First-principles data

| Crystal | Space group | Case | Functional | Remark | Result |
|---|---|---|---|---|---|
| gas-phase dipolar dissociation TeO₂(OH)₂ + e⁻ → TeO₂(OH)⁺ (rearranged) + OH⁻ + e⁻ | - | - | r2SCAN-D4//ωB97X-D3(BJ) | not checked against measurements | thermochemical threshold E_th(0 K) 10.37 eV |
| TiBr₃I···AlBrI₂ product complex formed by gas-phase ligand exchange between TiBr₄ and AlI₃ | - | singlet state | ωB97M-V//ωB97X-D3(BJ) | not checked against measurements | ΔH_298 with respect to the isolated reactants -42.5 kJ/mol |
| Si(100)-(2×1), with one H on each dimer atom | - | band of the C-H stretch of CH3 bonded to N (one mode per cell) at the reacting site after the step Si-H* + Hf(NEtMe)4 → Si-NEtMe* + HfH(NEtMe)3, 1.2 nm² cell | rev-vdW-DF2 | the product may have lower forms | wave number (harmonic) 2948 cm-1 |
| a-Ta₂O₅ with a surface OH coverage of 4.7 per nm² | - | reaction [C2H3O2]H* + Ru(EtCp)2 → [C2H3O2]Ru(EtCp)* + EtCpH (Ru(EtCp)2 = bis(ethylcyclopentadienyl)ruthenium) at a full inhibitor layer of acetic acid (bound by AcOH + OH* → C2H3O2* + H2O; 3.9 per nm²), surface cell area 1.27 nm², p = 10 Pa | transition-state theory on ωB97M-V//r2SCAN+rVV10 | not checked against measurements; one patch of a glass that a learned potential made; the reference layer relaxed to a lower form; the slab has a lower form; with estimated vibrations | Arrhenius activation energy of the reaction from the adsorbed state at 250 °C 1.78 eV; log10 of the surface reaction rate constant relative to the adsorbed state, k in s⁻¹, T = 250 °C -3.3; base-10 logarithm of the reverse rate coefficient in s⁻¹ at 250 °C 7.7; Arrhenius activation energy of the gaseous product's desorption step, 250 °C 0.60 eV; log10 of the rate coefficient for desorption of the gaseous product in s⁻¹ at 250 °C 9.2; base-10 logarithm of the reactive sticking coefficient, 250 °C -13.6 |
| indium gallium zinc oxide | P2/m | Si atom occupying a Ga lattice site next to a vacant O site, no cation disorder, O site with first shell of 1 Ga + 3 In at mean distance 2.15 Å, net spin moment 0 μB in charge state +3 and 1 μB in charge state +2 | r²SCAN | one charge is never the lowest (negative U); the pair isn't bound at some charges; such values missed their lab check | structural relaxation energy of the q = +3 state from the atomic positions of the q = +2 state 0.77 eV; S_HR in charge state +3, from the geometry of charge state +2 28; effective phonon energy ħΩ in charge state +3, along the +3/+2 configuration coordinate 21 meV; effective phonon energy ħΩ in charge state +2, along the +3/+2 configuration coordinate 16 meV; PL FWHM (0 K, hole capture, initial charge +2) 0.42 eV |
| monoclinic HfO2 | P21/c | Zr on Hf's site next to interstitial H, charge +1, atom: Zr with 7 O at 2.04 to 2.30 Å, part of the defect | r²SCAN | - | net Bader charge on Zr in the ground state 2.66 e |
| B2(ads) on Mo(321) | - | - | r2SCAN+rVV10//rev-vdW-DF2 | the same calculation in rev-vdW-DF2 missed its lab check | formation energy ΔE_f with respect to gaseous BH₃ and H₂ -3.05 eV |
| gas-phase ion-pair formation e⁻ + Zr(CH2SiMe3)Cl3 → Zr(CH2SiMe3)Cl2⁺ (rearranged) + Cl⁻ + e⁻ | - | - | PBE0-D3(BJ)//ωB97X-D3(BJ) | not checked against measurements | thermochemical threshold E_th(0 K) 7.43 eV |